Calculated properties

Compound & Case & Functional & Remark & net GPC (Mo, 200 °C) [atoms/nm²] \\
\hline
MoCp(CO)2(NO)/O$_3$/H$_2$ thermal ALD process for Mo on Mo(321) & doses: 10 Pa for 2 s then 100 Pa for 10 s then 100 Pa for 10 s, with 5 s purges & a mean-field microkinetic model on optB88-vdW//rev-vdW-DF2 (worse than guessing on published processes) & this model missed its lab check; every site acts as a step edge in the model; the model has no sink for the precursor's carbon, so any that stays limits growth; saturation is unsure, as dense layers rebuild the surface; self-limited growth, with solid MoO2 favoured; may be a numerical spike; the cycles swing, perhaps falsely, and their mean is taken & 0.26 \\